| Crystal | Symmetry | Case | Functional | Result | observed |
|---|---|---|---|---|---|
| Mo3B2 | P4/mbm, No. 127 | Cr-for-Mo substitution (Cr_Mo) (12-fold site), substituted fraction x = 1/18 | r²SCAN | unit-cell parameter a 5.980 Å; c 3.138 Å; mean distance between the dopant and its 12 nearest neighbours 2.583 Å; lattice volume change on a per-atom basis -1.232 % | - |
| Ga2BaB2O7 | Cmcm, No. 63 | In-for-Ga substitution (In_Ga), substituted fraction x = 1/4 | HSE | unit-cell parameter a 11.94 Å; unit-cell edge length b 8.712 Å; c 5.950 Å; mean distance between the dopant and its 4 nearest neighbours 2.037 Å; lattice volume change on a per-atom basis 3.351 % | - |
| Mn6CN2 | P-31m | - | r²SCAN | unit-cell parameter a 4.881 Å; c 4.387 Å | - |
| Ru3Ta5 | P4/mmm, No. 123 | - | r²SCAN | unit-cell parameter a 3.174 Å; c 12.94 Å | - |
| Zr3O | P-31c, No. 163 | - | r²SCAN | unit-cell parameter a 5.676 Å; c 10.34 Å; theoretical density 6.670 g/cm^3; nearest-neighbor distance averaged over all atoms 2.298 Å; average distance between O and its 6 nearest neighbours 2.300 Å | - |
| ZnAg2GeTe4 | I-4, No. 82 | Si-for-Ge substitution (Si_Ge), substituted fraction x = 1/4 | r²SCAN | unit-cell parameter a 6.356 Å; c 12.03 Å; mean distance between the dopant and its 4 nearest neighbours 2.546 Å; lattice volume change on a per-atom basis -0.527 % | - |
| Ga10NiLa2 | I4/mmm, No. 139 | - | r²SCAN | unit-cell parameter a 4.344 Å; c 26.09 Å; theoretical density 6.975 g/cm^3; nearest-neighbor distance averaged over all atoms 2.612 Å; shortest interatomic contact 2.441 Å | a = 4.292, c = 26.41 Å (Ce2NiGa10 type) |
| FeNi3 | P4/nmm, No. 129 | - | r²SCAN | unit-cell parameter a 2.464 Å; c 14.28 Å | - |
| Co4ZrMg | F-43m, No. 216 | In-for-Mg substitution (In_Mg), substituted fraction x = 1/4 | r²SCAN | unit-cell parameter a 6.887 Å; mean distance between the dopant and its 16 nearest neighbours 2.907 Å; lattice volume change on a per-atom basis 0.743 % | - |
| rhodium triarsenide | Im-3, No. 204 | Co-for-Rh substitution (Co_Rh), substituted fraction x = 1/8 | r²SCAN | unit-cell parameter a 8.465 Å; mean distance between the dopant and its 6 nearest neighbours 2.369 Å; lattice volume change on a per-atom basis -1.197 % | - |
| ZrCu3LiTe4 | P-43m, No. 215 | - | r²SCAN | unit-cell parameter a 6.180 Å; theoretical density 5.623 g/cm^3; nearest-neighbor distance averaged over all atoms 2.668 Å; average distance between Zr and its 4 nearest neighbours 2.700 Å | - |
| GaY4AsS2 | P2/m, No. 10 | O-for-S substitution (O_S) (site 2 of 2), substituted fraction x = 1/8 | r²SCAN | unit-cell parameter a 7.007 Å; unit-cell edge length b 3.925 Å; c 7.019 Å; mean distance between the dopant and its 6 nearest neighbours 2.687 Å; lattice volume change on a per-atom basis -2.200 % | - |
| wurtzite zinc oxide | P63mc, No. 186 | Co-for-Zn substitution (Co_Zn), substituted fraction x = 1/24 | r²SCAN | unit-cell parameter a 3.235 Å; c 5.211 Å; mean distance between the dopant and its 4 nearest neighbours 1.977 Å; lattice volume change on a per-atom basis 0.007 % | - |
| AuRh2Ti3 | P4/mmm, No. 123 | Mn-for-Ti substitution (Mn_Ti) (next to 8 Rh and 4 Ti), substituted fraction x = 1/12 | r²SCAN | unit-cell parameter a 2.942 Å; c 10.71 Å; mean distance between the dopant and its 12 nearest neighbours 2.742 Å; lattice volume change on a per-atom basis -0.553 % | - |
| 2H-NbSe2 | P63/mmc | Ru substituting for Nb, 1 in 8 | rVV10 | unit-cell parameter a 3.481 Å; c 12.99 Å; mean distance between the dopant and its 6 nearest neighbours 2.578 Å; lattice volume change on a per-atom basis -1.359 % | - |
| C15 Co2Ti | - | Ta-for-Co substitution (Ta_Co), substituted fraction x = 1/16 | r²SCAN | unit-cell parameter a 6.658 Å; mean distance between the dopant and its 6 nearest neighbours 2.390 Å; lattice volume change on a per-atom basis 3.657 % | - |
| dizirconium carbide | C2/m, No. 12 | F-for-C substitution (F_C), substituted fraction x = 1/12 | r²SCAN | unit-cell parameter a 5.777 Å; unit-cell edge length b 3.337 Å; c 5.704 Å; mean distance between the dopant and its 6 nearest neighbours 2.412 Å; lattice volume change on a per-atom basis -0.496 % | - |
| nine-layer rhombohedral barium ruthenate | - | Hf-for-Ru substitution (Hf_Ru) (site 1 of 2), substituted fraction x = 1/6 | r²SCAN | unit-cell parameter a 5.798 Å; c 21.72 Å; mean distance between the dopant and its 6 nearest neighbours 2.078 Å; lattice volume change on a per-atom basis 2.407 % | - |
| Al3Pt2 | P-3m1, No. 164 | vanadium-for-Al substitution (11-fold site), substituted fraction x = 1/27 | r²SCAN | unit-cell parameter a 4.211 Å; c 5.204 Å; lattice volume change on a per-atom basis 0.269 % | - |
| Ti2TaNbAl12 | P4/mmm | Hg substituting for Al (next to 8 Al and 4 Nb), 2.08% Hg | r²SCAN | unit-cell parameter a 3.838 Å; c 17.17 Å; mean distance between the dopant and its 12 nearest neighbours 2.875 Å; lattice volume change on a per-atom basis 0.807 % | - |
| Al4Ga2As5Sb | Cm, No. 8 | S-for-As substitution (S_As) (site 2 of 5), substituted fraction x = 1/15 | r²SCAN | unit-cell parameter a 13.46 Å; unit-cell edge length b 4.089 Å; c 11.47 Å; mean distance between the dopant and its 4 nearest neighbours 2.472 Å; lattice volume change on a per-atom basis -0.151 % | - |
| silica | I-42d, No. 122 | Mg-for-Si substitution (Mg_Si), substituted fraction x = 1/16 | r²SCAN | unit-cell parameter a 4.972 Å; c 7.503 Å; mean distance between the dopant and its 4 nearest neighbours 1.888 Å; lattice volume change on a per-atom basis 3.579 % | - |
| Ga2InAs3 | C2221, No. 20 | - | r²SCAN | unit-cell parameter a 5.827 Å; unit-cell edge length b 17.40 Å; c 5.811 Å; theoretical density 5.402 g/cm^3; nearest-neighbor distance averaged over all atoms 2.488 Å; shortest interatomic contact 2.457 Å | - |
| Sn3In3Au4 | P3m1, No. 156 | Cu-for-Au substitution (Cu_Au) (site 1 of 4), substituted fraction x = 1/12 | r²SCAN | unit-cell parameter a 4.513 Å; c 13.23 Å; mean distance between the dopant and its 8 nearest neighbours 2.745 Å; lattice volume change on a per-atom basis -1.306 % | - |